Simulation summary

crystal & symmetry & system & method & remark & result \\
\hline
CdTe & F$\bar{4}$3m, cubic & Cl_i at the 30° Cd-core Shockley partial, Burgers vector 1/6⟨112⟩, line along ⟨110⟩, glide plane (111), core structure: glide set, unreconstructed, one defect per 18.5 Å of line & DFT-r2SCAN & - & shortest bond length of Cl at the dislocation core in the -1 charge state 2.59 Å; Loewdin partial charge of the chlorine atom at the dislocation core, for overall defect charge -1 -0.72 e; distance of the lowest-energy site from the dislocation core centre, charge state -1 1.4 Å; Voronoi excess volume, before segregation, of its most favourable core site at charge -1 7.1 % \\
fluorinated rutile SnO2(110), with 4.7 terminal F and 4.7 bridging F per nm², after replacing 4.7 O per nm² by 2 F each & - & reaction O(surface) + 2 HF(g) → 2 F(surface) + H2O(g), 1.29 nm² cell & RPBE//r2SCAN+rVV10 & not checked against measurements; a rebuilt layer, which a real surface needn't reach; sensitive to the slab's thickness & average reaction energy from zero to this coverage -0.21 eV; mean ΔE$_{rxn}$ from 3.1 nm⁻² up to this coverage -0.06 eV \\